Calculated properties

[r2SCAN meta-GGA] Pu(BH4)2 [R-3m]: mean on site force constant (Pu) = 62 N/m, mean on site force constant (B) = 471 N/m, mean on site force constant (H) = 135 N/m
[r2SCAN meta-GGA] MgCdS2 [R3m]: mean on site force constant (Mg) = 106 N/m, mean on site force constant (Cd) = 101 N/m, mean on site force constant (S) = 126 N/m
[r2SCAN meta-GGA] Cu4Al [P213]: mean on site force constant (Cu) = 104 N/m, mean on site force constant (Al) = 163 N/m
[r2SCAN meta-GGA] Hf3SiO8 [P-43m]: mean on site force constant (Hf) = 383 N/m, mean on site force constant (Si) = 573 N/m, mean on site force constant (O) = 273 N/m